Computed values

crystal, symmetry, case, method, DOS near E_F (about ±0.2 eV) [states/eV per atom], average electron speed at the Fermi level [10⁵ m/s], spin polarization near E_F [%], maximum atom-resolved spin moment [μB], strain energy per atom [meV per atom]
CdCuO₂, R3m, "+1% uniaxial strain along [0001], other dimensions held", DFT-PBE, 0.805, 1.807, -35.06, 0.311, 0.354